{"formula": "InGaSc2N4", "sg": "R3m", "xc": "HSE", "computed minimum direct band gap [eV]": 2.354}